Compound & Space group & Case & Method & Remark & Result \\
\hline
orthorhombic SeOCl$_2$ & No. 29 & - & SevenNet-0+D3(BJ) (machine-learned potential) & - & enthalpy of formation -0.6 eV per atom \\
C14H6Br2O2 & P-1 & at 8 GPa & HSE06+D3(BJ) & doubtful: the cell isn't fully relaxed & calculated direct gap E$_g$,dir 1.707 eV; hole effective mass (harmonic mean over directions) 3.702 m₀ \\
tetragonal Mg$_3$RuAu$_2$ & No. 123 & - & LAK & doubtful: it includes the strain energy of another functional's geometry & enthalpy of formation -0.3 eV per atom \\
Ag6AsPO8 & R3 & -3% biaxial strain in the (10-10) plane & CHGNet 0.3.0 (machine-learned potential) & - & volume per atom 14 Å³/atom \\
tetragonal AlB$_4$N$_5$ & No. 82 & - & HSE06 & - & enthalpy of formation -1.2 eV per atom \\
tetragonal Ta$_7$VAu$_4$ & No. 107 & - & PBEsol & - & volume per atom 17 Å³/atom \\
Ba2MnP2O8 & C2/m & +0.8% biaxial strain in the (001) plane & GAM & - & largest single-site spin moment (m$_{max}$) 4.544 μB \\
cubic Ag$_3$BiSe$_4$ & No. 215 & - & PBEsol & - & ν$_{VRH}$ 0.426; polycrystalline longitudinal sound velocity 3.201 km/s; polycrystalline transverse sound velocity 1.151 km/s; θ$_D$^el 129.2 K \\